First-principles data

compound  case  method  remark  quadrupole coupling C_Q of ¹⁷O [MHz]  field-gradient asymmetry η
amorphous InGaZnO4 (cooled at 3 K/ps)  O atom (bonded to 1 In, 1 Ga and 2 Zn; to 1 In, 1 Ga and 1 Zn without the defect; 3.18 Å from the defect) at an O vacancy (charge 0; the missing O was bonded to 2 Ga and 1 Zn; nearest metals Zn at 1.4 Å, Ga at 1.6 Å, Ga at 2.6 Å, Ga at 3.2 Å and Zn at 3.5 Å)  DFT (r2SCAN)  such values missed their lab check; a learned potential made the glass; the sign means little, as η is near 1  -2.70  0.96